Ba3TiFe2O9 in P-3m1, Zn substituting for Fe (site 3 of 3), 1 in 4 by rSCAN → net spin moment of the cell 8 μB, largest spin moment on one atom 2.432 μB
plutonium tribromide in Cmcm, #63, La on the Pu site (LaPu), 1 in 6 by HSEsol → net spin moment of the cell 25 μB, largest spin moment on one atom 4.817 μB
Al6P3AsSb2 in P3m1, Ge substituting for Al (site 4 of 6), 1 in 18 by HSE (remark: doubtful) → net spin moment of the cell 1 μB
NbPt2 in Immm, Cr substituting for Nb, 1 in 9 by r²SCAN+rVV10 (remark: doubtful) → net spin moment of the cell 1.976 μB
Y3TaO7 in P-1, N substituting for O (site 1 of 7), 1 in 28 by GGA-PBEsol → net spin moment of the cell 1 μB, largest spin moment on one atom 0.610 μB
In5GaP2Sb4 in Pmm2, #25, Mg on the In site (MgIn) (site 4 of 5), 1 in 10 by GGA-PBEsol (remark: doubtful) → net spin moment of the cell 0.109 μB, largest spin moment on one atom 0.023 μB
CuC2N3 in Cmcm, Ir substituting for Cu, 25% Ir by rVV10 (remark: doubtful: the moment doesn't fit the electron count, so bands are partly filled on this k-mesh) → net spin moment of the cell 1.222 μB, largest spin moment on one atom 0.578 μB
Sr3Sc2O6 in I4/mmm, Na substituting for Sr (8-fold site), 1 in 9 by r²SCAN (remark: doubtful: the moment doesn't fit the electron count, so bands are partly filled on this k-mesh) → net spin moment of the cell 0.881 μB, largest spin moment on one atom 0.082 μB
Ga3AlP4 in P3m1, neutral Ga-on-P antisite (site 3 of 8), 48-atom cell by r²SCAN+D3(BJ) (remark: doubtful) → net spin moment of the cell 0.108 μB, largest spin moment on one atom 0.013 μB
HfVF6 in Fm-3m, #225, Cr on the vanadium site (Cr_V), 1 in 4 by GGA-PBEsol → net spin moment of the cell 13 μB, largest spin moment on one atom 3.345 μB
CuCNS in P6_3mc, #186, W on the Cu site (WCu), 1 in 8 by AM05 (remark: doubtful: the moment doesn't fit the electron count, so bands are partly filled on this k-mesh) → net spin moment of the cell 0.787 μB, largest spin moment on one atom 0.367 μB
InGa3Al3P7 in R3m, #160, neutral Al monovacancy (VAl) (site 2 of 3), 42-atom cell by r²SCAN+rVV10 → net spin moment of the cell 2.914 μB, largest spin moment on one atom 0.409 μB
α-cristobalite silica in P4_12_12, #92, C on the O site (CO), 6.25% C by LDA → net spin moment of the cell 2 μB, largest spin moment on one atom 1.667 μB
Hf3ZrS7Se in Pm, #6, neutral S monovacancy (VS) (site 1 of 7), 24-atom cell by r²SCAN+rVV10 (remark: doubtful: the moment doesn't fit the electron count, so bands are partly filled on this k-mesh) → net spin moment of the cell 1.616 μB, largest spin moment on one atom 0.171 μB
Na2H4NiSe2O10 in P-1, #2, Cl on the O site (ClO) (site 4 of 5), 1 in 20 by GGA-PBEsol → net spin moment of the cell 5 μB, largest spin moment on one atom 1.634 μB
SrCaPt in F-43m, #216, neutral Pt monovacancy (VPt), 48-atom cell by LDA (remark: doubtful: a missing or small moment may come from starting with too little spin, or none) → net spin moment of the cell 0.000 μB, largest spin moment on one atom 0.000 μB
pyrochlore lanthanum stannate, Ti on the La site (TiLa), 1 in 8 by GGA-PBEsol (remark: doubtful: the moment doesn't fit the electron count, so bands are partly filled on this k-mesh) → net spin moment of the cell 0.889 μB, largest spin moment on one atom 0.588 μB
Mg2PbMnO6 in R3, #146, Bi on the Pb site (BiPb), 1 in 4 by LDA → net spin moment of the cell 11 μB, largest spin moment on one atom 2.902 μB
montroydite (mercuric oxide) in Pnma, #62, Co on the Hg site (CoHg), 1 in 16 by r²SCAN → net spin moment of the cell 3 μB, largest spin moment on one atom 2.474 μB
WMo2VTe8 in P-6m2, #187, neutral Mo self-interstitial (Mo_i), 36-atom cell by r²SCAN (remark: doubtful: the moment doesn't fit the electron count, so bands are partly filled on this k-mesh) → net spin moment of the cell 0.625 μB, largest spin moment on one atom 0.262 μB
ThNAt in P4/nmm, neutral N vacancy, 24-atom cell by r²SCAN+D3(BJ) → net spin moment of the cell 1 μB, largest spin moment on one atom 0.071 μB
Mg5MnS6 in C2/m, #12, Se on the S site (SeS) (site 1 of 2), 16.7% Se by GGA-PBEsol → net spin moment of the cell 5 μB, largest spin moment on one atom 4.309 μB
BaPd2S4 in P2_1/m, #11, Sb on the S site (SbS) (next to 1 S), 1 in 16 by GAM → net spin moment of the cell 1 μB, largest spin moment on one atom 0.249 μB
Sc3InAl2N6 in P-3m1, #164, neutral Al monovacancy (VAl), 48-atom cell by r²SCAN (remark: doubtful: the moment doesn't fit the electron count, so bands are partly filled on this k-mesh) → net spin moment of the cell 2.312 μB, largest spin moment on one atom 0.254 μB
DyAl3B4O12 in R32, neutral O vacancy (site 1 of 3), 40-atom cell by GGA-PBEsol → net spin moment of the cell 10 μB, largest spin moment on one atom 4.715 μB
manganese disulfide, As on the S site (AsS) in a sheet, 1 in 24 by r²SCAN+rVV10 (remark: doubtful: the moment doesn't fit the electron count, so bands are partly filled on this k-mesh) → net spin moment of the cell 35.25 μB, largest spin moment on one atom 3.158 μB
InAl3BAs5 in R3m, #160, Pb on the In site (PbIn), 1 in 4 by PBEsol+D3(BJ) (remark: doubtful: the moment doesn't fit the electron count, so bands are partly filled on this k-mesh) → net spin moment of the cell 0.555 μB, largest spin moment on one atom 0.120 μB
MnTiVSe4 in P1, #1, Zr on the Ti site (Zr_Ti), 1 in 4 by r²SCAN+rVV10 → net spin moment of the cell 0.000 μB, largest spin moment on one atom 4.401 μB
Pd3Ni7 in C2/m, #12, neutral Pd monovacancy (VPd) (next to 10 Ni and 2 Pd), 30-atom cell by GGA-PBEsol (remark: doubtful: the k-mesh, or the interpolation on it, may be too coarse) → net spin moment of the cell 17.05 μB
Zn2SiO4 in I-42d, Ru substituting for Zn, 1 in 16 by r²SCAN (remark: doubtful: a missing or small moment may come from starting with too little spin, or none) → net spin moment of the cell 2 μB
ScZn3InO6 in R3m, #160, Cd on the In site (CdIn), 1 in 4 by BEEF-vdW → net spin moment of the cell 0.984 μB, largest spin moment on one atom 0.119 μB
Mg3Zn5O8 in Fmm2, #42, Cu on the Mg site (CuMg) (site 2 of 2), 1 in 6 by rVV10 → net spin moment of the cell 1 μB, largest spin moment on one atom 0.589 μB